Calculated properties

Within HSE06 (relaxed in HSE06), hydrogen interstitial defect in a-Ga-Sn-O, Ga/Sn = 1/1 (remark: a learned potential made the glass; not checked against measurements; some of its traps are shallow in r2SCAN, and may ionise in a larger cell) is found to have a σ[E(OH + 2 adjacent trapped e⁻) − E(hydride)] across sites for q = -1 of 0.44 eV.
Within DD-PBE0, hydrogen interstitial defect in a-Sn-Zn-O, Sn/Zn = 1/2 (remark: a learned potential made the glass; not checked against measurements; some of its traps are shallow in r2SCAN, and may ionise in a larger cell) is found to have a σ[E(OH + 2 adjacent trapped e⁻) − E(hydride)] across sites for q = -1 of 0.33 eV.
interstitial H in amorphous In-Ga-Sn-Zn oxide (In:Ga:Sn:Zn = 2:1:1:2) was studied in HISS (remark: a learned potential made the glass; not checked against measurements; some of its traps are shallow in r2SCAN, and may ionise in a larger cell), where its σ[E(OH + 2 adjacent trapped e⁻) − E(hydride)] across sites for q = -1 equals 0.52 eV.